clean (110) surface of tungsten, reaction Hf(NMe2)4 → C8H23HfN4* + H* (by C-H scission; Hf(NMe2)4 = tetrakis(dimethylamido)hafnium) at a full inhibitor layer of 3-hexyne (bound by hexyne → C6H9* + ½ H2; 3.4 per nm²), 1.48 nm² cell, gas at 10 Pa by transition-state theory on r2SCAN+rVV10 (remark: not checked against measurements; a product has no bond to the surface, and might desorb; an unconfirmed saddle; with estimated vibrations) => log10 of the reverse rate constant in s⁻¹ (250 °C) 3.7
clean (0001) surface of ruthenium, reaction RuO4 → RuO3* + O* at a full inhibitor layer of ethanol (bound by EtOH → C2H5O* + ½ H2; 5.7 per nm²), less one molecule per cell,, 1.57 nm² cell, gas at 10 Pa by transition-state theory on optB88-vdW//r2SCAN+rVV10 (remark: not checked against measurements; an unconfirmed saddle; other bonds change too; the inhibitors move aside, over an unknown barrier; with estimated vibrations) => log10 of the reverse rate constant in s⁻¹ (250 °C) 9.4, log10 of the reaction probability per collision (250 °C) 0.0